Calculated properties

chlorine-covered α-cristobalite SiO₂(101) at 4.9 Cl atoms/nm², etch step (*O)3SiCl + Cl2(g) → (*O)2SiCl2 + *OCl (Cl2 breaking the Si-O back bond), 1.63 nm² cell | transition-state theory on rev-vdW-DF2//r2SCAN+rVV10 (remark: r2SCAN+rVV10 missed its lab check on barriers; a lower path may exist) | log10 of the rate of crossing the barrier in s⁻¹ (from the gas at 1 Torr, per free site, 25 °C): -41.2 | log10 of the rate of crossing the barrier in s⁻¹ (from the gas at 1 Torr, per free site, 250 °C): -22.8 | log10 of the rate of crossing the barrier in s⁻¹ (from the gas at 1 Torr, per free site, 600 °C): -12.8 | log10 of the rate constant of crossing the barrier in s⁻¹ (from the adsorbed state, 25 °C): -35.3 | log10 of the rate constant of crossing the barrier in s⁻¹ (from the adsorbed state, 250 °C): -15.4 | log10 of the rate constant of crossing the barrier in s⁻¹ (from the adsorbed state, 600 °C): -4.8